Computed values

TiSi2 [Fddd], C54 structure, axes b < a < c, in compression along [100], other stresses relaxed / r2SCAN meta-GGA (remark: past the first instability in r2SCAN) / shortest Si–Si bond length at peak stress among bonds present in the unstrained crystal: 2.27 Å / longest Si–Si bond length at peak stress (bonds as defined in the unstrained crystal): 2.72 Å / minimum Ti–Si distance at maximum stress among atoms that are neighbors in the unstrained crystal: 2.37 Å / max. Ti-Si interatomic distance at max. stress (zero-strain neighbor list): 2.68 Å